{"formula": "Si(100)-(2×1) with two H atoms per dimer, one at each end", "case": "surface Si atom (bonded to H and 2 Si, and to Cl of the adsorbate; level with the adsorbate-free surface's top heavy atom; one of 2 alike) beside reacted Cl2 (split into 2 × Cl (on Si)), at a coverage of 0.85/nm²", "xc": "HSE06 ΔSCF on r2SCAN+rVV10 geometries", "remark": "other products may be lower", "Si 2p3/2 core-electron binding energy (CEBE) from the adsorbate-free substrate's vacuum level on a scale anchored to one measured line [eV]": 104.99, "XPS chemical shift of Si 2p3/2 from the substrate component [eV]": 1.07}
{"formula": "amorphous SiO2 with 4.1 OH per nm²", "case": "surface Si atom (bonded to 3 O, and to Si of the adsorbate; 3.3 Å below the adsorbate-free surface's top heavy atom) beside reacted SiCl2 (inserted into a surface Si-O bond), coverage 0.69 per nm²", "xc": "HSE06 ΔSCF on r2SCAN+rVV10 geometries", "remark": "its lab check passed, but had no case like this; one small patch, and a learned potential made the glass; the surface is metastable, as it has a lower form; other products may be lower", "Si 2p3/2 core-electron binding energy (CEBE) from the adsorbate-free substrate's vacuum level on a scale anchored to one measured line [eV]": 108.33, "XPS chemical shift of Si 2p3/2 from the substrate component [eV]": -0.58}
{"formula": "pristine CoSi2(111) terminated by a complete Si–Co–Si triple layer", "case": "surface Si atom (bonded to 3 Co and 2 Si, and to Cl and Ta of the adsorbate; level with the adsorbate-free surface's top heavy atom) beside reacted TaCl5 (split into Cl3Ta (on Co and Si), Cl (on Si) and Cl (on Co and Si)), at a coverage of 0.91/nm²", "xc": "RPBE ΔSCF on r2SCAN+rVV10 geometries", "remark": "its lab check passed, but had no case like this; other products may be lower", "Si 2p3/2 core-level binding energy relative to E_F (calibrated against one experimental peak) [eV]": 99.71, "XPS chemical shift of Si 2p3/2 from the substrate component [eV]": 0.21}
{"formula": "bare (0001) β-Si3N4", "case": "surface Si atom (bonded to 3 N, and to C of the adsorbate; 0.2 Å below the adsorbate-free surface's top heavy atom; Si-N 1.62 to 1.88 Å, Si-adsorbate C 1.92 Å) beside reacted SiMe3(NMe2) (split into C4H11NSi (on N and Si), H (on N) and CH3 (on Si)), at a coverage of 0.67/nm²", "xc": "HSE06 ΔSCF on r2SCAN+rVV10 geometries", "remark": "its lab check passed, but had no case like this; the surface is metastable, as it has a lower form; other products may be lower", "Si 2p3/2 core-electron binding energy (CEBE) from the adsorbate-free substrate's vacuum level on a scale anchored to one measured line [eV]": 106.26, "XPS chemical shift of Si 2p3/2 from the substrate component [eV]": -0.55}
{"formula": "clean (010)-oriented NiSi surface (Pnma convention, b shorter than a and c)", "case": "surface Si atom (bonded to 4 Ni and Si, and to Zn of the adsorbate; 0.2 Å above the adsorbate-free surface's top heavy atom; one of 2 alike) beside reacted ZnMe2 (split into CH3Zn (on Ni and Si) and CH3 (on Si)), at a coverage of 0.89/nm²", "xc": "r2SCAN ΔSCF on r2SCAN+rVV10 geometries", "remark": "its lab check passed, but had no case like this; the thin slab distorts; the surface is metastable, as it has a lower form; other products may be lower", "Si 2p3/2 core-level binding energy relative to E_F (calibrated against one experimental peak) [eV]": 98.86, "XPS chemical shift of Si 2p3/2 from the substrate component [eV]": -0.71, "Si 2p3/2 core-level shift excluding final-state screening, relative to the same line of the substrate [eV]": -0.53, "screening component of the substrate-referenced silicon 2p3/2 binding-energy shift [eV]": -0.18}
{"formula": "α-Al2O3 (0001) (hydroxylated, bridging OH: 15.3 nm⁻²)", "case": "Si atom (in C2H7OSi; bonded to O and 2 C, and to O of the surface) of the adsorbed product of the step O-SiMe2(NMe2)* + H2O → O-SiMe2(OH)* + HNMe2 (earlier: SiMe2(NMe2)2 binds at O-H and loses NMe2 as HNMe2), at a coverage of 0.73/nm²", "xc": "r2SCAN ΔSCF on r2SCAN+rVV10 geometries", "remark": "its lab check passed, but had no case like this; the product may have lower forms", "Si 2p3/2 core-electron binding energy (CEBE) from the adsorbate-free substrate's vacuum level on a scale anchored to one measured line [eV]": 105.44}